Simulation summary

compound & symmetry & theory & hyperbolic spectral bandwidth Δ(ħω) [eV] & mean imaginary part of the interband dielectric function from 800 to 2500 nm \\
\hline
BaPt₂Zn₃ & #191 & r²SCAN & 0.00 & 26 \\
LaY5Rh6 & Immm & r²SCAN & 0.00 & 34 \\
Ba₂Au₂Al & #12 & r²SCAN & 0.00 & 32 \\
ScAgAl & P-62m & r²SCAN & 0.25 & 40 \\
Na₂MnOsO₆ & #87 & r²SCAN+U & 0.00 & 2.5 \\
La4YMg2 & R-3m & r²SCAN & 0.00 & 46 \\
CaPdZn & #12 & r²SCAN & 0.00 & 30 \\
Y2NiS & Cmcm & r²SCAN & 0.00 & 30 \\
Ca₃Au₈Sn & #160 & r²SCAN & 0.00 & 58 \\
BaMg9Zn3 & C2/m & r²SCAN & 0.00 & 67 \\
RhPd₂Cu & #160 & r²SCAN & 0.00 & 56 \\
CaPd₄ & #87 & r²SCAN & 0.00 & 39 \\
Ca2NiCu4Ga3 & P-4m2 & r²SCAN & 0.00 & 35 \\
BaYMg₂ & #123 & r²SCAN & 0.00 & 29 \\
Ca₂MgPd₃Sn₄ & #115 & r²SCAN & 0.00 & 29 \\
Mg2NiAu & P4/mmm & r²SCAN & 0.00 & 35 \\
YRhPd2Ga4 & R-3m & r²SCAN & 0.00 & 36 \\
Ta3NbPt & P21/m & r²SCAN & 0.00 & 64 \\
Ba₂CaMg₉ & #166 & r²SCAN & 0.00 & 43 \\
Ca₂ZnGa & #123 & r²SCAN & 0.00 & 32 \\
BaLaZn₄ & #191 & r²SCAN & 0.00 & 32 \\
BaMg₂Pd₂Ga₂ & #166 & r²SCAN & 0.00 & 31 \\
Y₂PdCuGa₄ & #38 & r²SCAN & 0.00 & 33 \\
Na2Hf2ZrS6 & C2/m & r²SCAN & 1.07 & 0.14 \\